Computed values

[r²SCAN] NiTh2C2 in I4/mmm, No. 139: compression modulus = 138 GPa
[r²SCAN] TaRhO4 in Cmmm, No. 65: cell volume per atom = 11.2 Å³/atom
[r²SCAN] TcTl3O5 in P6_3mc, No. 186: total magnetic moment per atom = 0.00 μB per atom
[r²SCAN] FeCu4LiO8 in F-43m, No. 216: cell volume per atom = 9.9 Å³/atom
[PBE] Os3W in P6_3/mmc, No. 194: D_calc = 21.30 g cm⁻³, energy relative to the most stable decomposition products = -55 meV/atom, cohesive energy (E_coh) = 8.46 eV per atom, N(EF) = 0.83 per eV per atom
[r2SCAN+rVV10] RhTe3 in Im-3, No. 204: total magnetic moment per atom = 0.00 μB per atom
[r2SCAN+rVV10] La2CuZrO6 in P21/c: enthalpy of formation = -3.20 eV per atom
[r2SCAN+U] Ti4K2F13 in I4mm, No. 107: largest site-resolved magnetic moment = 1.16 μB, saturation magnetization = 0.00 T, energy by which FM order is favored over the best competing order = -12.4 meV per magnetic atom
[a test of r2SCAN's magnetic order (no splitting calculated)] OsAlCaO5 in C2/c, No. 15: average altermagnetic spin splitting (HSE06) = 0.000 eV
[r²SCAN] W2Sr3O8F2 in P-1, No. 2: calculated VBM–CBM gap = 5.00 eV
[r2SCAN+U] MnNi2NaO6 in C2, No. 5: D_calc = 4.13 g cm⁻³
[r2SCANh] Ni3Li5O8 in R-3m, No. 166: D_calc = 4.46 g cm⁻³
[r²SCAN] TlNa5S4 in P2_12_12, No. 18: calculated VBM–CBM gap = 1.82 eV
[r²SCAN] L10 MnPd in P4/mmm: enthalpy of formation = -0.54 eV per atom
[r²SCAN] RuLaCa2O6 in Cmc2_1, No. 36: D_calc = 4.59 g cm⁻³, energy relative to the most stable decomposition products = 172 meV/atom, cohesive energy (E_coh) = 5.69 eV per atom
[r2SCAN+U] Cr2KOF5 in P4/mmm, No. 123: D_calc = 3.63 g cm⁻³, energy relative to the most stable decomposition products = 118 meV/atom